First-principles data

TiNiCuZn (P4mm); PBEsol; density of electronic states g(E) within roughly 0.2 eV on either side of the Fermi level 0.722 states/eV per atom; avg. Fermi velocity v_F 3.108 10⁵ m/s
PtNiSi2, (010) film, about 12 Å thick (on the ordered crystal's own axes); PBEsol; density of electronic states g(E) within roughly 0.2 eV on either side of the Fermi level 0.488 states/eV per atom
fcc gold(110), 7.2 Å slab; PBE; density of electronic states g(E) within roughly 0.2 eV on either side of the Fermi level 0.321 states/eV per atom
TaN, (11-20) film, about 9 Å thick; PBEsol; density of electronic states g(E) within roughly 0.2 eV on either side of the Fermi level 0.502 states/eV per atom
TaNb2Al9(001) (Immm, #71), 17.2 Å slab; r2SCAN; density of electronic states g(E) within roughly 0.2 eV on either side of the Fermi level 0.309 states/eV per atom
WCuAl4(110) (Cmme, #67), 6.7 Å slab; PBEsol; density of electronic states g(E) within roughly 0.2 eV on either side of the Fermi level 0.631 states/eV per atom
1T-TiSSe, two-dimensional (2D) nanosheet, number of layers: 4; rev-vdW-DF2; density of electronic states g(E) within roughly 0.2 eV on either side of the Fermi level 0.230 states/eV per atom
HfZrVSe6 (P3m1, #156), two-dimensional (2D) nanosheet, 1L nanosheet; LDA; density of electronic states g(E) within roughly 0.2 eV on either side of the Fermi level 0.690 states/eV per atom; spin polarization around the Fermi energy 37.79 %; maximum local spin moment 1.834 Bohr magnetons
LaFe2Si2(100) (I4/mmm, #139), 4.1 Å slab; PBE (remark: doubtful); density of electronic states g(E) within roughly 0.2 eV on either side of the Fermi level 1.434 states/eV per atom
WPb2 (P6222, #180); LDA; density of electronic states g(E) within roughly 0.2 eV on either side of the Fermi level 0.732 states/eV per atom
Ti2AlC MAX phase(11-20), 6.1 Å slab; r2SCAN; density of electronic states g(E) within roughly 0.2 eV on either side of the Fermi level 0.674 states/eV per atom
TiWNi2(110) (P4/mmm, #123), 5.6 Å slab; r²SCAN+rVV10; density of electronic states g(E) within roughly 0.2 eV on either side of the Fermi level 0.955 states/eV per atom; spin polarization around the Fermi energy -5.23 %; maximum local spin moment 0.749 Bohr magnetons
NiFe(100) (C2, #5), 8.1 Å slab; r2SCAN; density of electronic states g(E) within roughly 0.2 eV on either side of the Fermi level 0.645 states/eV per atom; spin polarization around the Fermi energy -53.10 %; maximum local spin moment 3.089 Bohr magnetons
AlWCN (P3m1, #156); PBE; density of electronic states g(E) within roughly 0.2 eV on either side of the Fermi level 0.247 states/eV per atom; avg. Fermi velocity v_F 3.941 10⁵ m/s; VRH shear modulus G 75.56 GPa; Young's modulus (Voigt–Reuss–Hill average) 202.5 GPa; C11 347.3 GPa; C12 149.9 GPa
CoAuInBi(010) (Pmn21, #31), 14.2 Å slab; PBEsol; density of electronic states g(E) within roughly 0.2 eV on either side of the Fermi level 0.777 states/eV per atom; spin polarization around the Fermi energy -11.98 %; maximum local spin moment 0.789 Bohr magnetons
lanthanum nickel carbide(010) (Amm2, #38), 9.1 Å slab; vdW-DF-cx; density of electronic states g(E) within roughly 0.2 eV on either side of the Fermi level 0.471 states/eV per atom